With WC, we obtain for NaPtPS2O2 (space group Ima2) a cell volume per atom of 21 A^3/atom.
With r2SCAN+D3(BJ), we obtain for rhombohedral Sn2GeSe6 (space group R-3) an a-axis length of 6.499 Å, a unit-cell parameter c of 18.55 Å, a density of 5.755 g/cm³ and an average nearest-neighbour interatomic distance of 2.605 Å.